crystal & case & functional & positron annihilation lifetime in zinc monovacancies [ps] \\
\hline
LiNbO3-type SnZnO$_{3}$ & vacancy: Zn & r2SCAN, with the LDA for the positron, unrelaxed & 202 \\